Computed values

compound & symmetry & functional & remark & highest-frequency Γ mode without LO–TO splitting [cm^-1] \\
\hline
Hf2N2O & I4/mmm & DFT-PBEsol & without LO-TO splitting & 811 \\
GaSeCl & P21/m & HSE06+D3 & without LO-TO splitting & 426 \\